Simulation summary

With r2SCAN meta-GGA, we obtain for an O atom (bonded to 2 In and 2 Zn; to 1 In and 3 Zn without the defect; 2.60 Å from the defect) at interstitial H (charge -1; as H on metal; nearest metals Zn at 1.7 Å, Zn at 1.9 Å, In at 2.3 Å, Zn at 2.5 Å and Zn at 3.1 Å) in amorphous In-Ga-Zn oxide (In:Ga:Zn = 5:1:6) (remark: not checked against measurements; a learned potential made the glass; usually not the lowest form at this charge; includes a lasting rearrangement of the glass; without the cell's charged background, about 0.2 eV higher per unit of positive charge; with the core hole its sign may differ) an initial-state O 1s core-level binding energy shift relative to the O average in the defect-free film of -0.08 eV and an O 1s BE shift (initial state only, same atom, defective minus pristine) of 0.18 eV.
With r2SCAN meta-GGA, we obtain for an O atom (bonded to 1 Ga and 2 Zn; 1.47 Å from the defect) at interstitial H (charge -1; as a hydroxyl; nearest metals Ga at 2.3 Å, Zn at 2.4 Å, Zn at 2.6 Å, Zn at 2.7 Å and Zn at 2.9 Å) in amorphous ternary oxide containing gallium and zinc in a mole ratio of 1 to 1 (remark: not checked against measurements; a learned potential made the glass; metals trap two of the electrons; without the cell's charged background, about 0.2 eV higher per unit of positive charge; with the core hole its sign may differ) an initial-state O 1s core-level binding energy shift relative to the O average in the defect-free film of -0.35 eV and an O 1s BE shift (initial state only, same atom, defective minus pristine) of -0.26 eV.
Calculations on an O atom (bonded to 3 In and 1 Ga; 2.51 Å from the defect) at interstitial H (charge -1; as a hydroxyl; nearest metals Ga at 2.3 Å, In at 2.3 Å, In at 2.6 Å, In at 2.9 Å and Ga at 2.9 Å) in amorphous In-Ga-Zn-O (In:Ga:Zn = 3:2:1) with r2SCAN meta-GGA (remark: not checked against measurements; a learned potential made the glass; it may ionize in a larger cell; metals trap two of the electrons, and in HSE06 such forms are almost never as stable as charge +1; without the cell's charged background, about 0.2 eV higher per unit of positive charge; with the core hole its sign may differ) yield an initial-state O 1s core-level binding energy shift relative to the O average in the defect-free film of -0.12 eV and an O 1s BE shift (initial state only, same atom, defective minus pristine) of -0.07 eV.
Calculations on an O atom (bonded to 4 In; 3.80 Å from the defect) at interstitial H (charge +1; as a hydroxyl; nearest metals In at 2.7 Å, Zn at 2.7 Å, Zn at 2.8 Å, In at 2.8 Å and In at 2.9 Å) in amorphous In-Ga-Zn-O (In:Ga:Zn = 4:1:1) with r2SCAN meta-GGA (remark: not checked against measurements; a learned potential made the glass; without the cell's charged background, about 0.2 eV higher per unit of positive charge; with the core hole its sign may differ) yield an initial-state O 1s core-level binding energy shift relative to the O average in the defect-free film of 0.48 eV and an O 1s BE shift (initial state only, same atom, defective minus pristine) of 0.03 eV.
With r2SCAN meta-GGA, we obtain for an O atom (bonded to 2 In and 2 Zn; 2.89 Å from the defect) at interstitial H (charge -1; as H on metal; nearest metals Zn at 1.6 Å, Zn at 1.8 Å, Zn at 2.9 Å, In at 2.9 Å and In at 3.1 Å) in amorphous ternary oxide containing indium and zinc in a mole ratio of 2 to 1 (remark: not checked against measurements; a learned potential made the glass; usually not the lowest form at this charge; without the cell's charged background, about 0.2 eV higher per unit of positive charge; with the core hole its sign may differ) an initial-state O 1s core-level binding energy shift relative to the O average in the defect-free film of -0.15 eV and an O 1s BE shift (initial state only, same atom, defective minus pristine) of -0.03 eV.
Calculations on an O atom (bonded to 1 In and 3 Zn; 2.00 Å from the defect) at interstitial H (charge +1; as a hydroxyl; nearest metals In at 2.5 Å, Zn at 2.6 Å, In at 2.6 Å, Zn at 2.7 Å and Zn at 2.8 Å) in amorphous In-Ga-Zn-O (In:Ga:Zn = 2:1:3) with r2SCAN meta-GGA (remark: not checked against measurements; a learned potential made the glass; without the cell's charged background, about 0.2 eV higher per unit of positive charge; with the core hole its sign may differ) yield an initial-state O 1s core-level binding energy shift relative to the O average in the defect-free film of -0.17 eV and an O 1s BE shift (initial state only, same atom, defective minus pristine) of 0.12 eV.
Calculations on an O atom (bonded to 2 In and 2 Ga; to 1 In and 2 Ga without the defect; 3.32 Å from the defect) at interstitial H (charge -1; as a hydroxyl; nearest metals Zn at 2.3 Å, Zn at 2.4 Å, In at 2.6 Å, Ga at 2.6 Å and Ga at 2.7 Å) in amorphous In-Ga-Zn-O (In:Ga:Zn = 2:3:1) with r2SCAN meta-GGA (remark: not checked against measurements; a learned potential made the glass; metals trap two of the electrons, and in HSE06 such forms are almost never as stable as charge +1; includes a lasting rearrangement of the glass; without the cell's charged background, about 0.2 eV higher per unit of positive charge; with the core hole its sign may differ) yield an initial-state O 1s core-level binding energy shift relative to the O average in the defect-free film of -0.16 eV and an O 1s BE shift (initial state only, same atom, defective minus pristine) of -0.42 eV.
Calculations on an O atom (bonded to 1 In and 2 Ga; 3.27 Å from the defect) at an O vacancy holding one H (charge +1; as H on metal; the missing O was bonded to 3 Ga; nearest metals Ga at 1.7 Å, Ga at 2.0 Å, Ga at 2.3 Å, Ga at 3.3 Å and In at 3.5 Å) in amorphous ternary oxide containing indium and gallium in a mole ratio of 1 to 1 with r2SCAN meta-GGA (remark: not checked against measurements; a learned potential made the glass; without the cell's charged background, about 0.2 eV higher per unit of positive charge; with the core hole its sign may differ) yield an initial-state O 1s core-level binding energy shift relative to the O average in the defect-free film of 0.18 eV and an O 1s BE shift (initial state only, same atom, defective minus pristine) of 0.08 eV.
With r2SCAN meta-GGA, we obtain for an O atom (bonded to 1 In and 3 Ga; 2.74 Å from the defect) at an O vacancy holding one H (charge +1; as H on metal; the missing O was bonded to 1 In and 2 Ga; nearest metals Ga at 1.9 Å, In at 2.3 Å, Ga at 2.5 Å, Ga at 2.8 Å and Ga at 3.5 Å) in amorphous ternary oxide containing indium and gallium in a mole ratio of 1 to 2 (remark: not checked against measurements; a learned potential made the glass; without the cell's charged background, about 0.2 eV higher per unit of positive charge; with the core hole its sign may differ) an initial-state O 1s core-level binding energy shift relative to the O average in the defect-free film of 0.53 eV and an O 1s BE shift (initial state only, same atom, defective minus pristine) of -0.05 eV.
Calculations on an O atom (bonded to 3 Ga; 3.39 Å from the defect) at interstitial H (charge +1; as a hydroxyl; nearest metals Ga at 2.4 Å, Zn at 2.5 Å, Ga at 3.0 Å, Ga at 3.1 Å and Ga at 3.2 Å) in amorphous ternary oxide containing gallium and zinc in a mole ratio of 5 to 1 with r2SCAN meta-GGA (remark: not checked against measurements; a learned potential made the glass; without the cell's charged background, about 0.2 eV higher per unit of positive charge; with the core hole its sign may differ) yield an initial-state O 1s core-level binding energy shift relative to the O average in the defect-free film of 0.15 eV and an O 1s BE shift (initial state only, same atom, defective minus pristine) of 0.11 eV.
With r2SCAN meta-GGA, we obtain for an O atom (bonded to 3 Ga; 2.50 Å from the defect) at interstitial H (charge -1; as H on metal; nearest metals Zn at 1.6 Å, Ga at 1.8 Å, Ga at 2.4 Å, Ga at 2.8 Å and Ga at 2.9 Å) in amorphous In-Ga-Zn-O (In:Ga:Zn = 1:4:1) (remark: not checked against measurements; a learned potential made the glass; usually not the lowest form at this charge; includes a lasting rearrangement of the glass; without the cell's charged background, about 0.2 eV higher per unit of positive charge; with the core hole its sign may differ) an initial-state O 1s core-level binding energy shift relative to the O average in the defect-free film of 0.20 eV and an O 1s BE shift (initial state only, same atom, defective minus pristine) of -0.24 eV.
With r2SCAN meta-GGA, we obtain for an O atom (bonded to 2 In and 2 Zn; 3.32 Å from the defect) at an O vacancy (charge +2; the missing O was bonded to 1 In and 3 Zn; nearest metals Zn at 2.1 Å, Zn at 2.1 Å, In at 2.5 Å, Zn at 2.8 Å and In at 3.3 Å) in amorphous In-Zn oxide (In:Zn = 1:3) (remark: not checked against measurements; a learned potential made the glass; without the cell's charged background, about 0.2 eV higher per unit of positive charge; with the core hole its sign may differ) an initial-state O 1s core-level binding energy shift relative to the O average in the defect-free film of 0.00 eV and an O 1s BE shift (initial state only, same atom, defective minus pristine) of -0.01 eV.
With r2SCAN meta-GGA, we obtain for an O atom (bonded to 2 In, 1 Ga and 1 Zn; 3.19 Å from the defect) at an O vacancy holding one H (charge +1; as H on metal; the missing O was bonded to 1 In, 1 Ga and 1 Zn; nearest metals Ga at 1.9 Å, Zn at 2.2 Å, Zn at 2.7 Å, In at 3.0 Å and Ga at 3.7 Å) in amorphous In-Ga-Zn-O (In:Ga:Zn = 2:1:2) (remark: not checked against measurements; a learned potential made the glass; without the cell's charged background, about 0.2 eV higher per unit of positive charge; with the core hole its sign may differ) an initial-state O 1s core-level binding energy shift relative to the O average in the defect-free film of 0.52 eV and an O 1s BE shift (initial state only, same atom, defective minus pristine) of 0.10 eV.
With r2SCAN meta-GGA, we obtain for an O atom (bonded to 3 Ga; 3.20 Å from the defect) at an O vacancy (charge +2; the missing O was bonded to 1 In and 2 Ga; nearest metals Ga at 2.2 Å, In at 2.3 Å, Ga at 2.7 Å, Ga at 2.9 Å and Ga at 3.3 Å) in amorphous ternary oxide containing indium and gallium in a mole ratio of 1 to 5 (remark: not checked against measurements; a learned potential made the glass; without the cell's charged background, about 0.2 eV higher per unit of positive charge; with the core hole its sign may differ) an initial-state O 1s core-level binding energy shift relative to the O average in the defect-free film of 0.42 eV and an O 1s BE shift (initial state only, same atom, defective minus pristine) of 0.15 eV.
Calculations on an O atom (bonded to 1 Ga and 2 Zn; 1.59 Å from the defect) at interstitial H (charge -1; as a hydroxyl; nearest metals Zn at 2.4 Å, Ga at 2.4 Å, Zn at 2.5 Å, Zn at 2.7 Å and Zn at 2.7 Å) in amorphous ternary oxide containing gallium and zinc in a mole ratio of 1 to 5 with r2SCAN meta-GGA (remark: not checked against measurements; a learned potential made the glass; metals trap two of the electrons, and in HSE06 such forms are almost never as stable as charge +1; includes a lasting rearrangement of the glass; without the cell's charged background, about 0.2 eV higher per unit of positive charge; with the core hole its sign may differ) yield an initial-state O 1s core-level binding energy shift relative to the O average in the defect-free film of -0.06 eV and an O 1s BE shift (initial state only, same atom, defective minus pristine) of 0.20 eV.
With r2SCAN meta-GGA, we obtain for an O atom (bonded to 2 Ga and 1 Zn; to 2 Ga and 2 Zn without the defect; 2.65 Å from the defect) at an O vacancy with one H 2.1 Å away (charge -1; as H on metal; the missing O was bonded to 2 In, 1 Ga and 1 Zn; the metals nearest to the vacant site are In at 1.3 Å, In at 2.1 Å, Ga at 2.3 Å, Zn at 2.7 Å and Ga at 3.4 Å) in amorphous phase of InGaZnO4 (3 K/ps quench) (remark: not checked against measurements; a learned potential made the glass; metals trap two of the electrons, and in HSE06 such forms are almost never as stable as charge +1; without the cell's charged background, about 0.2 eV higher per unit of positive charge; with the core hole its sign may differ) an initial-state O 1s core-level binding energy shift relative to the O average in the defect-free film of 0.24 eV and an O 1s BE shift (initial state only, same atom, defective minus pristine) of 0.21 eV.
With r2SCAN meta-GGA, we obtain for an O atom (bonded to 4 In; 3.08 Å from the defect) at an O vacancy holding two H (charge 0; as two H on metals; the missing O was bonded to 2 In and 1 Zn; nearest metals Zn at 2.0 Å, In at 2.2 Å, In at 2.5 Å, Zn at 2.7 Å and In at 3.5 Å) in amorphous ternary oxide containing indium and zinc in a mole ratio of 5 to 1 (remark: not checked against measurements; a learned potential made the glass; includes a lasting rearrangement of the glass; with the core hole its sign may differ) an initial-state O 1s core-level binding energy shift relative to the O average in the defect-free film of 0.03 eV and an O 1s BE shift (initial state only, same atom, defective minus pristine) of 0.21 eV.
Calculations on an O atom (bonded to 3 Ga; 2.81 Å from the defect) at interstitial H (charge +1; as a hydroxyl; nearest metals Ga at 2.5 Å, Ga at 2.5 Å, Ga at 2.6 Å, Ga at 2.8 Å and Ga at 2.8 Å) in amorphous Ga2O3 with r2SCAN meta-GGA (remark: not checked against measurements; a learned potential made the glass; without the cell's charged background, about 0.2 eV higher per unit of positive charge; with the core hole its sign may differ) yield an initial-state O 1s core-level binding energy shift relative to the O average in the defect-free film of -0.31 eV and an O 1s BE shift (initial state only, same atom, defective minus pristine) of 0.07 eV.
Calculations on an O atom (bonded to 1 In and 3 Zn; to 2 In and 2 Zn without the defect; 3.91 Å from the defect) at an O vacancy holding one H (charge -1; as H on metal; the missing O was bonded to 1 In and 3 Zn; nearest metals Zn at 1.7 Å, In at 1.8 Å, Zn at 2.2 Å, Zn at 2.5 Å and Zn at 3.5 Å) in amorphous In-Ga-Zn-O (In:Ga:Zn = 1:1:2) with r2SCAN meta-GGA (remark: not checked against measurements; a learned potential made the glass; it may ionize in a larger cell; metals trap two of the electrons, and in HSE06 such forms are almost never as stable as charge +1; without the cell's charged background, about 0.2 eV higher per unit of positive charge; with the core hole its sign may differ) yield an initial-state O 1s core-level binding energy shift relative to the O average in the defect-free film of -0.20 eV and an O 1s BE shift (initial state only, same atom, defective minus pristine) of 0.12 eV.
Calculations on an O atom (bonded to 1 In, 1 Ga and 1 Zn; 3.01 Å from the defect) at an O vacancy holding one H (charge -1; as H on metal; the missing O was bonded to 4 In; nearest metals In at 1.8 Å, In at 1.9 Å, In at 2.1 Å, In at 2.8 Å and Ga at 3.7 Å) in amorphous In-Ga-Zn-O (In:Ga:Zn = 5:1:3) with r2SCAN meta-GGA (remark: not checked against measurements; a learned potential made the glass; it may ionize in a larger cell; metals trap two of the electrons, and in HSE06 such forms are almost never as stable as charge +1; without the cell's charged background, about 0.2 eV higher per unit of positive charge; with the core hole its sign may differ) yield an initial-state O 1s core-level binding energy shift relative to the O average in the defect-free film of -0.54 eV and an O 1s BE shift (initial state only, same atom, defective minus pristine) of -0.04 eV.
Calculations on an O atom (bonded to 2 Ga and 1 Zn; 3.11 Å from the defect) at an O vacancy with one H 4.1 Å away (charge -1; as H on metal; the missing O was bonded to 2 Ga and 1 Zn; the metals nearest to the vacant site are Zn at 1.3 Å, Ga at 1.4 Å, Ga at 2.5 Å, Ga at 3.3 Å and Ga at 3.7 Å) in amorphous ternary oxide containing gallium and zinc in a mole ratio of 2 to 1 with r2SCAN meta-GGA (remark: not checked against measurements; a learned potential made the glass; metals trap two of the electrons; includes a lasting rearrangement of the glass; without the cell's charged background, about 0.2 eV higher per unit of positive charge; with the core hole its sign may differ) yield an initial-state O 1s core-level binding energy shift relative to the O average in the defect-free film of -0.05 eV and an O 1s BE shift (initial state only, same atom, defective minus pristine) of -0.30 eV.
With r2SCAN meta-GGA, we obtain for an O atom (bonded to 2 Ga and 1 Zn; 3.99 Å from the defect) at an O vacancy with one H 3.6 Å away (charge -1; as H on metal; the missing O was bonded to 1 Ga and 3 Zn; the metals nearest to the vacant site are Zn at 1.2 Å, Ga at 1.6 Å, Zn at 2.4 Å, Ga at 3.0 Å and Ga at 3.5 Å) in amorphous In-Ga-Zn-O (In:Ga:Zn = 1:3:2) (remark: not checked against measurements; a learned potential made the glass; metals trap two of the electrons, and in HSE06 such forms are almost never as stable as charge +1; without the cell's charged background, about 0.2 eV higher per unit of positive charge; with the core hole its sign may differ) an initial-state O 1s core-level binding energy shift relative to the O average in the defect-free film of -0.17 eV and an O 1s BE shift (initial state only, same atom, defective minus pristine) of -0.03 eV.
With r2SCAN meta-GGA, we obtain for an O atom (bonded to 2 In and 1 Zn; 2.35 Å from the defect) at an O vacancy holding one H (charge -1; as H on metal; the missing O was bonded to 2 In and 2 Zn; nearest metals Zn at 1.7 Å, In at 2.2 Å, Zn at 2.3 Å, In at 2.6 Å and Zn at 3.7 Å) in amorphous In-Ga-Zn-O (In:Ga:Zn = 3:1:1) (remark: not checked against measurements; a learned potential made the glass; it may ionize in a larger cell; metals trap two of the electrons, and in HSE06 such forms are almost never as stable as charge +1; without the cell's charged background, about 0.2 eV higher per unit of positive charge; with the core hole its sign may differ) an initial-state O 1s core-level binding energy shift relative to the O average in the defect-free film of 0.04 eV and an O 1s BE shift (initial state only, same atom, defective minus pristine) of 0.12 eV.
Calculations on an O atom (bonded to 1 Ga and 3 Zn; to 3 Zn without the defect; 3.99 Å from the defect) at an O vacancy with one H 3.9 Å away (charge -1; as H on metal; the missing O was bonded to 1 Ga and 3 Zn; the metals nearest to the vacant site are Zn at 1.5 Å, Zn at 1.6 Å, Zn at 1.8 Å, Zn at 2.0 Å and Zn at 3.3 Å) in amorphous ternary oxide containing gallium and zinc in a mole ratio of 1 to 2 with r2SCAN meta-GGA (remark: not checked against measurements; a learned potential made the glass; metals trap two of the electrons, and in HSE06 such forms are almost never as stable as charge +1; without the cell's charged background, about 0.2 eV higher per unit of positive charge; with the core hole its sign may differ) yield an initial-state O 1s core-level binding energy shift relative to the O average in the defect-free film of -0.19 eV and an O 1s BE shift (initial state only, same atom, defective minus pristine) of 0.46 eV.
Calculations on an O atom (neighbours Zn at 2.07 Å (which has 4 O), Zn at 2.12 Å (4 O), In at 2.16 Å (5 O), In at 2.20 Å (5 O); 3.0 Å from the defect) at an O vacancy holding one H (charge +1; as H on metal; the missing O was bonded to 1 In and 3 Zn; nearest metals Zn at 1.9 Å, Zn at 2.0 Å, In at 2.3 Å, Zn at 2.6 Å and Zn at 3.4 Å) in amorphous ternary oxide containing indium and zinc in a mole ratio of 1 to 2 with r2SCAN meta-GGA (remark: not checked against measurements; a learned potential made the glass; without the cell's charged background, about 0.2 eV higher per unit of positive charge; with the core hole its sign may differ) yield an initial-state O 1s core-level binding energy shift relative to the O average in the defect-free film of -0.13 eV and an O 1s BE shift (initial state only, same atom, defective minus pristine) of 0.36 eV.
Calculations on an O atom (bonded to 4 Zn; 3.64 Å from the defect) at an O vacancy holding two H (charge +2; as one H on metal and a hydroxyl; the missing O was bonded to 2 Ga and 1 Zn; nearest metals Ga at 1.8 Å, Ga at 1.9 Å, Zn at 2.6 Å, Zn at 3.2 Å and Ga at 3.4 Å) in amorphous In-Ga-Zn-O (In:Ga:Zn = 1:3:6) with r2SCAN meta-GGA (remark: not checked against measurements; a learned potential made the glass; without the cell's charged background, about 0.2 eV higher per unit of positive charge; with the core hole its sign may differ) yield an initial-state O 1s core-level binding energy shift relative to the O average in the defect-free film of 0.73 eV and an O 1s BE shift (initial state only, same atom, defective minus pristine) of -0.02 eV.
Calculations on an O atom (bonded to 4 In; 2.71 Å from the defect) at an O vacancy holding two H (charge 0; as two H on metals; the missing O was bonded to 2 In and 1 Ga; nearest metals In at 1.8 Å, In at 2.1 Å, Ga at 2.9 Å, In at 3.2 Å and In at 3.5 Å) in amorphous In-Ga-Zn-O (In:Ga:Zn = 10:1:1) with r2SCAN meta-GGA (remark: not checked against measurements; a learned potential made the glass; with the core hole its sign may differ) yield an initial-state O 1s core-level binding energy shift relative to the O average in the defect-free film of 0.23 eV and an O 1s BE shift (initial state only, same atom, defective minus pristine) of -0.18 eV.
With r2SCAN meta-GGA, we obtain for an O atom (bonded to 2 In and 1 Zn; 3.17 Å from the defect) at an O vacancy (charge 0; the missing O was bonded to 1 In, 1 Ga and 2 Zn; nearest metals Ga at 1.5 Å, Zn at 1.7 Å, Zn at 2.1 Å, In at 2.4 Å and Zn at 3.4 Å) in amorphous In-Ga-Zn-O (In:Ga:Zn = 4:2:3) (remark: not checked against measurements; a learned potential made the glass; with the core hole its sign may differ) an initial-state O 1s core-level binding energy shift relative to the O average in the defect-free film of -0.47 eV and an O 1s BE shift (initial state only, same atom, defective minus pristine) of -0.12 eV.
With r2SCAN meta-GGA, we obtain for an O atom (of a hydroxyl; neighbours Ga at 1.87 Å (which has 4 O), Zn at 2.02 Å (4 O); H at 0.970 Å; 0.97 Å from the defect) at interstitial H (charge +1; as a hydroxyl; nearest metals Ga at 2.5 Å, Zn at 2.5 Å, Zn at 2.6 Å, In at 2.8 Å and Ga at 3.0 Å) in amorphous In-Ga-Zn-O (In:Ga:Zn = 1:2:1) (remark: not checked against measurements; a learned potential made the glass; without the cell's charged background, about 0.2 eV higher per unit of positive charge; with the core hole its sign may differ) an initial-state O 1s core-level binding energy shift relative to the O average in the defect-free film of 0.72 eV and an O 1s BE shift (initial state only, same atom, defective minus pristine) of 1.04 eV.